hexagonal Y3Pt2Ag3 (P-62m) | TPSS | calculated band gap Eg 0.0 eV
MnFeCo2Ni (Fmm2), +1.2% biaxial strain in the (001) plane | DFT (PBEsol) | longest Co–neighbour distance in the first coordination sphere 2.421 Å | relative change in the (001) interplanar spacing -0.932 %